Simulation summary

| compound | space group | case | method | remark | γ_surf [J m⁻²] |
|---|---|---|---|---|---|
| hexagonal HfTe (11-20) surface | P-6m2 | t_film = 5.5 Å | DFT (r2SCAN) | - | 0.91 |
| ZrPd2Si2 | Cmc21 | (010) surface, 22.4 Å film | hybrid DFT (HSE06) | doubtful: it includes the strain energy of another functional's geometry | 1.96 |
| NiZnAl4 | I41/amd | (110) surface, 6.1 Å film | DFT (LDA) | doubtful: it includes the strain energy of another functional's geometry | 1.51 |
| rhombohedral ordered W0.625Mo0.375 (10-10) surface | R32 | t_film = 10.2 Å | optB88-vdW | doubtful: it includes the strain energy of another functional's geometry | 3.58 |
| rhombohedral TlCsO2 (11-20) surface | R-3m | t_film = 7.1 Å | hybrid DFT (HSE06) | - | 0.06 |
| tetragonal Ca4Sb2N (100) surface | I4/mmm | t_film = 4.7 Å | DFT (r2SCAN) | - | 0.73 |
| trigonal BiMnCsCl6 (11-20) surface | P312 | t_film = 10.2 Å | hybrid DFT (HSE06) | - | 0.15 |
| tetragonal CrNa3O4 (100) surface | I-42m | t_film = 7.5 Å | DFT (PBEsol) | - | 0.66 |